Calculated properties

| crystal | space group | case | method | remark | result | lab value |
|---|---|---|---|---|---|---|
| double perovskite Ba2ScNbO6 | Fm-3m | start: r²SCAN | G0W0@r²SCAN | - | least direct gap by G0W0 from r2SCAN 4.64 eV; excess of the least direct gap over the band gap by G0W0 from r2SCAN 0.00 eV | - |
| RhBO3 | #167 | - | r²SCAN+rVV10 | - | volume 8.9 Å³/atom | - |
| BaH(OH) | #129 | - | DD-r²SCANH with spin-orbit coupling | - | excess of the least direct gap over the band gap by DD-r2SCANH 0.00 eV | - |
| NdCd6 | P4/mmm | (112) surface | r²SCAN | - | surface energy 0.75 J/m2 | - |
| Ba3ZnO4 | #167 | temperature: 300 | HSE06 | - | lattice thermal conductivity along c at 300 K by the Boltzmann equation in HSE06 1.61 W/(m K) | - |
| LaSnSbO6 | P312 | - | G0W0@r²SCAN (with r²SCAN's spin-orbit coupling added) | - | calculated least direct gap by G0W0 with spin-orbit coupling 5.80 eV; calculated excess of the least direct gap over the band gap by G0W0 with spin-orbit coupling 0.14 eV | - |
| In3AlO6 | #148 | - | r²SCAN | - | volume 11.8 Å³/atom | - |
| Mg2SiO4 | Fd-3m | (211) surface | r²SCAN | - | surface energy 1.75 J/m2 | - |
| zinc blende magnesium monosulfide | - | - | r²SCAN | - | lattice thermal conductivity in its best direction at 300 K by the Boltzmann equation in r2SCAN 43.27 W/(m K) | - |
| Ba3Sn2O7 | I4/mmm | - | DD-r²SCANH with spin-orbit coupling | - | calculated band gap 4.65 eV | - |
| Al4SiO8 | #2 | - | r²SCAN+rVV10 | - | density 3.15 g/cm³; energy above competing phases 39 meV/atom; cohesive energy 6.54 eV/atom | Al4SiO8 (2:1 mullite, Pbam): density 3.125 g/cm³ (298 K, X-ray diffraction) |
| LaHfRh | #139 | - | r²SCAN | - | volume 24.1 Å³/atom | - |
| La6MoO12 | #148 | - | DD-r²SCANH with spin-orbit coupling | - | calculated band gap 4.35 eV | - |
| Cs2HgSbBr6(221) surface | #225 | - | r²SCAN+rVV10 | - | surface energy 0.17 J/m2 | - |
| LuTa7O19 | #188 | - | r²SCANh | - | formation energy -3.20 eV/atom | - |
| CdMnSnO4 | #91 | - | r²SCAN+U | - | formation energy -1.82 eV/atom | - |
| Hf2PdH2 | I4/mmm | - | r²SCAN | - | net magnetic moment 0.00 μB/atom | - |
| TbVO3 | #62 | - | r²SCAN | 4f moments left out; the magnetic order is undecided | net magnetic moment 0.00 μB/atom | - |
| InSbTe3 | #160 | - | r²SCAN's bands fitted to HSE06's (with spin-orbit coupling) | - | band gap of the bands used, in HSE06 with spin-orbit coupling 0.12 eV | - |
| Mn3WO6 | #148 | - | Boltzmann equation in r²SCAN | - | share of the lattice thermal conductivity that is tunnelling between modes in r2SCAN at 300 K 37.11 %; mean width of the phonons, as a share of their frequency, in r2SCAN at 300 K 6.9 % | - |
| Y2BeO4 | Pnma | - | DD-r²SCANH with spin-orbit coupling | - | calculated band gap 7.10 eV | - |
| aluminum(III) oxide | #33 | temperature: 300, grain: 20 | Boltzmann equation in r²SCAN | - | mean lattice thermal conductivity at 300 K by the Boltzmann equation in r2SCAN 8.29 W/(m K); lattice thermal conductivity in its worst direction at 300 K by the Boltzmann equation in r2SCAN 6.56 W/(m K); ratio of the best direction's lattice thermal conductivity to the worst's at 300 K by the Boltzmann equation in r2SCAN 1.55; mean width of the phonons, as a share of their frequency, at 300 K by the Boltzmann equation in r2SCAN 1.32 %; share of the lattice thermal conductivity that is tunnelling between modes at 300 K by the Boltzmann equation in r2SCAN 13.49 %; mean lattice thermal conductivity in r2SCAN at 300 K in grains of 20 nm 4.26 W/(m K) | Al2O3 (phase not stated): thermal conductivity 30 W/(m K) (298 K, bulk) |
| La5SbTe4 | #87 | - | r²SCAN+rVV10 | - | net magnetic moment 0.00 μB/atom | - |
| ScZr4N4 | C2/m | (001) surface | r²SCAN | - | work function 3.26 eV | - |